compound & space group & case & theory & remark & result & experimental value \\
\hline
ZrRh$_{6}$Au$_{2}$ & Immm & - & PET-MAD-S 1.6 (machine-learned potential) & - & formation energy -0.2 eV/atom & - \\
Mg$_{5}$RhCu & P4/mmm & in the Mg$_{5}$RhAg lattice & AM05 & - & electronic density of states near the Fermi level (within about 0.2 eV) 0.433 states/eV per atom; isotropic shear modulus μ (Hill approximation) 25.01 GPa; Young's modulus E in the Hill approximation 64.31 GPa; C11 93.36 GPa; C12 20.62 GPa; C13 41.39 GPa & - \\
Ti$_{3}$NbC$_{2}$N$_{2}$ & R3m & ε_[11$\bar{2}$0] = -4.5%, uniaxial & GFN1-xTB (tight binding) & - & strain energy E$_{s}$ 20.44 meV atom⁻¹; uniaxial stress (+ tensile, − compressive) -16.85 GPa & - \\
RbAg2TlSe2 & P-3m1 & P-3m1 order with 62% unlike pairs & hybrid DFT (HSE06) & - & volumetric mass density 6.409 g/cc; mean nearest-neighbour (NN) spacing 2.916 Å; a-axis length 9.100 Å; c 9.588 Å & - \\
BaSrRhSi & R3m & - & DFT (r2SCAN) & - & formation energy -0.6 eV/atom & - \\
SrNi2Ga2 & I4/mmm & - & DFT (PBEsol) & - & average volume per atom 18 Å³ per atom & - \\
Fe$_{2}$Sb$_{3}$ & R$\bar{3}$c & -0.75% biaxial strain parallel to (0001) & SevenNet-0 (machine-learned potential) & doubtful: it relaxed to a cell whose proportions differ from the given one's by over 8% & strain energy E$_{s}$ 0.439 meV atom⁻¹; avg. in-plane stress (+ = tension) -0.441 GPa & - \\
stannite-type Cu$_{2}$CdSnTe$_{4}$ & - & ε_[110] = +1%, uniaxial & DFT (r2SCAN) & - & a-axis length 6.287 Å; c 12.30 Å; volumetric mass density 5.934 g/cc; mean nearest-neighbour (NN) spacing 2.648 Å; shortest Te–X distance (X in the first shell) 2.587 Å; distance from Te to its farthest first-shell neighbor 2.848 Å & unstrained Cu2CdSnTe4 (stannite, I-42m): a = 6.198, c = 12.256 Å (300 K); unstrained Cu2CdSnTe4 (tetragonal, I-42m): density = 6.1318 g/cm³ (calculated from lattice parameters, X-ray diffraction) \\